[HSE06] Zn2NF in Fddd: calculated E_g = 1.57 eV; vs observed: Zn2NF (phase not stated): band gap = 2.8 eV
[SOGGA] CdGe2O5 in P-1: calculated E_g = 1.71 eV
[LDA] Zr2Nb2C3 in C2/m: calculated E_g = 0.00 eV
[optB86b-vdW] ordered Ta1.5Nb0.5Ru in Amm2: calculated E_g = 0.00 eV
[HSE06] Y2Al3Si2(100) slab in C2/m, 19.8 Å thick film: calculated E_g = 0.00 eV
[PBEsol+DMFT] strontium nickelate in Pnma: calculated E_g = 0.00 eV
[HSE06] TaRhZn2 in Cmm2: calculated E_g = 0.00 eV
[mBJ] ordered InAs0.25P0.25Sb0.5 in I-4: calculated E_g = 0.55 eV
[MS2] lithium bromide, film with its surfaces parallel to the (11-20) planes, roughly 8 Å in thickness, outermost Br sites occupied by F: calculated E_g = 5.46 eV
[HSE06+D3] ordered HfS1.5Se0.5 in P21/m: calculated E_g = 1.58 eV
[HISS] ZrTa3Al2C2 in P3m1: calculated E_g = 0.00 eV
[HSE12] Al2SiS in I-42d: calculated E_g = 1.96 eV